According to r²SCAN, interstitial C next to interstitial C in 4H-SiC (P63mc) (in its lowest form at each charge) (remark: not checked against measurements) has a lowest of the three principal elastic dipole components, charge +2, Fermi level pinned to the VBM (positive = lattice dilation) of 5.9 eV, a P2 (principal elastic dipole components ordered P1 ≤ P2 ≤ P3, positive = expansive), q = +2, EF = E_VBM of 21.6 eV and a largest principal elastic dipole component, q = +2, Fermi level referenced to and set at the VBM (positive sign for lattice dilation) of 57.1 eV.
At the r²SCAN ΔSCF level, a Zr atom (bonded to 5 O at 2.05 to 2.18 Å and 1 N at 2.72 Å; 2.4 Å from the defect's centre; 2.7 Å into the amorphous ZrO2 from the electrode's outer plane) at an O vacancy (1.9 Å into the amorphous ZrO2 from the electrode's outer plane) in a stack of amorphous ZrO2 layer between (001)-oriented TiN electrodes with an additional 5.2 oxygen atoms per square nanometre (remark: atoms' shifts narrowly missed their lab check; one small model of the interface; a lower structure may be missing; a final state screened by an electron from the metal, up to 1 eV under the poorly screened one; the shift's zero is unsure by a few tenths of an eV) shows a Zr 3d XPS chemical shift from the mean binding energy 3–5.5 Å from the metal electrode in defect-free amorphous ZrO2 of -0.30 eV.
According to HSE06 on r²SCAN geometries, an O atom (bonded to 2 In, 1 Ga and 1 Zn at 2.00 to 2.19 Å) in amorphous indium gallium zinc oxide with an atomic ratio of In:Ga:Zn = 1:2:1 (quenched, defect-free, sample ID 8) (remark: such values missed their lab check; a learned potential made the glass) has a ¹⁷O quadrupole coupling constant (C_Q) of 1.89 MHz.
According to optB88-vdW//rev-vdW-DF2, the reaction SiHBr2* → SiBr2* + H* on Si-terminated Mo5Si3(110) (remark: the same calculation in rev-vdW-DF2 missed its lab check) has an ETS − EIS, with the adsorbed reactant as initial state of 0.69 eV.
At the RPBE + harmonic transition-state theory on rescaled r²SCAN geometries and vibrations level, interstitial I (I(i)) diffusion in NiSi (No. 62) (I on the Si site with that atom kicked out in the ground state, along the fastest diffusion direction, [010], at 1 bar I2, assuming a dilute solution and no compound formation) (remark: not checked against measurements; the lowest interstitial has a host atom off its site, which may take a high barrier to reach; the small cell strains the interstitial, raising its energy; the small cell strains the saddle, raising its energy; one saddle of the network is mostly a move of host atoms, with an assumed prefactor) shows a common logarithm of the permeability coefficient in atoms per metre per second at 100 °C of -96.7, a common logarithm of the permeability coefficient in atoms per metre per second at 400 °C of -46.0 and a common logarithm of the permeability coefficient in atoms per metre per second at 800 °C of -22.4.
At the r²SCAN level, an O atom (bonded to 2 In and 2 Zn; 2.94 Å from the defect) at an O vacancy holding one H (charge +1; as H on metal; the missing O was bonded to 2 In and 2 Zn; nearest metals In at 1.8 Å, In at 2.1 Å, Zn at 2.4 Å, Zn at 2.7 Å and Zn at 2.9 Å) in amorphous indium gallium zinc oxide with an atomic ratio of In:Ga:Zn = 5:1:6 (remark: not checked against measurements; a learned potential made the glass; includes a lasting rearrangement of the glass; without the cell's charged background, about 0.2 eV higher per unit of positive charge; with the core hole its sign may differ) shows an O 1s binding energy shift without final-state effects, relative to the O average in the defect-free film of 0.03 eV and a change in the atom's initial-state O 1s binding energy on introducing the defect of -0.05 eV.
At the HSE06 on r²SCAN geometries level, interstitial fluorine at the 90° Shockley partial with an gallium core in GaSb (No. 216) (Burgers vector 1/6⟨112⟩, line along ⟨110⟩, glide plane (111), core structure: glide set, with the double-period reconstruction, one defect per 17.3 Å of line) (remark: not checked against measurements; an electronic state is unsure) shows a ground-state charge of the core-segregated defect with EF at the middle of the band gap of 0.00 e, an equilibrium charge state q in the bulk for EF = E_VBM + Eg/2 of -1 e and a charge transition level ε(+1/-1) in the bulk, relative to the VBM of 0.14 eV.
According to transition-state theory with Eckart tunneling on CCSD(T)//ωB97X-D3(BJ), BCl3 + CH3CH2OH → BCl2OCH2CH3 + HCl (gas-phase protonolysis) (remark: the same calculation in ωB97M-V missed its lab check on rates) has a decadic logarithm of the reaction rate constant in cm³ per molecule per second at 100 °C in the high-pressure limit of -17.5, a decadic logarithm of the reaction rate constant in cm³ per molecule per second at 200 °C in the high-pressure limit of -16.8, a decadic logarithm of the reaction rate constant in cm³ per molecule per second at 300 °C in the high-pressure limit of -16.4 and a decadic logarithm of the reaction rate constant in cm³ per molecule per second at 400 °C in the high-pressure limit of -16.0.
At the harmonic transition-state theory on r²SCAN+rVV10//rev-vdW-DF2 level, the reaction Ru(chd)(CO)3* → Ru(chd)(CO)2* + CO* on Al-terminated RuAl(100) precovered with 1.2 chd per nm² (1.61 nm² cell, chd: 1,3-cyclohexadiene) (remark: the same calculation in rev-vdW-DF2 missed its lab check on clean surfaces' barriers; the saddle has no imaginary mode on a rigid slab; DFT didn't follow the whole path; may be too fast, as any rise to the separated fragments isn't counted) shows a log10(k1/s⁻¹), forward step, T = 200 °C of 3.3, a log10(k1/s⁻¹), forward step, T = 300 °C of 4.9 and a log10(k1/s⁻¹), forward step, T = 400 °C of 6.0.
According to r²SCAN on r²SCAN+rVV10 geometries, the reaction B-C + HBr → B-Br + H-C of one molecule with one B-C bond in amorphous SiBCN with 8% H (modelled as Si28B24N54C8H10) (at the bond with the lowest transition state found) (remark: barely checked against measurements; the glass is a bond-switching model; this glass's gap and easiest reactions may be those of defects; probably about 0.2 eV too low, to judge by coupled cluster on molecules; the molecule may have easier ways to react) has an activation barrier ΔE‡ referenced to the molecule's most stable precursor state at the bond of 2.16 eV.
At the HSE06 (relaxed in HSE06) level, one F atom replacing one O atom in amorphous In-Zn oxide (In:Zn atomic ratio 2:1) (O site originally coordinated by four In atoms at 2.05, 2.10, 2.20 and 2.34 Å) (remark: a learned potential made the glass; not checked against measurements; one site in one model) shows a Fermi level, counted upwards from the conduction band minimum, at which the ion takes two electrons and parts into a neutral O vacancy and a distant ion (charge +1) of 0.83 eV.
According to binary-encounter-Bethe (BEB) theory on G0W0 levels//ωB97X-D3(BJ), gaseous CF3COOH (name: trifluoroacetic acid) (remark: not checked against measurements) has a total cross section for ionization by electron impact at 15 eV of 0.211 Å², a total cross section for ionization by electron impact at 20 eV of 1.34 Å², a total cross section for ionization by electron impact at 30 eV of 4.20 Å², a total cross section for ionization by electron impact at 50 eV of 7.53 Å², a total cross section for ionization by electron impact at 70 eV of 8.95 Å² and a total cross section for ionization by electron impact at 100 eV of 9.59 Å².
At the optB86b-vdW on r²SCAN geometries level, vacancy-assisted Re migration in MoP (No. 187) (substitutional on the Mo site, paired with V_Mo) (remark: the same calculation in r2SCAN missed its lab check) shows an activation energy for diffusion with a frozen-in vacancy concentration of 3.83 eV.
According to r²SCAN+rVV10, Ga-doped tetragonal (P42/nmc) Hf0.25Zr0.75O2 with Ga on 6.25% of cation sites and compensating vacancies on 1.56% of O sites (cell and ions relaxed to zero stress, single Zr23Hf7Ga2O63 SQS cell) has a CN_eff(Ga) of 4.0, a mean bond length around Ga of 1.892 Å, a CN_eff(Zr) of 6.6, a mean bond length around Zr of 2.148 Å, a CN_eff(Hf) of 6.4 and a mean bond length around Hf of 2.127 Å.
At the r²SCAN molecular dynamics level, the recoil ejection of OSiF2(OH) from the surface of α-cristobalite SiO2(101) with 4.9 F per nm², then modified (added HF: 3.7 per nm²) (kick along the outward normal to the group OSiF2(OH) as a whole, which has 1 O-Si bond to the surface and whose O lies 2.60 Å below the highest atom, 1.63 nm² cell at 0 K, one trajectory after a recoil of 12.48 eV) shows a largest displacement of any substrate atom when the OSiF2(OH) fragment breaks free of the surface of 1.82 Å.
According to r²SCAN+rVV10, monolayer SiSe in the SnS structure (single-domain polarization reversal in a frozen cell, reaction coordinate s = path length in all-atom coordinates) (remark: not checked against measurements) has a metal-atom polar displacement along the armchair axis (s = 0.4 Å) of 0.55 Å, a metal-atom polar displacement along the armchair axis (s = 0.8 Å) of 0.29 Å, a metal-atom polar displacement along the armchair axis (s = 1.26 Å) of 0.05 Å, a metal-atom polar displacement along the armchair axis (s = 1.61 Å) of 0.00 Å and a metal-atom polar displacement along the armchair axis (s = 2 Å) of 0.00 Å.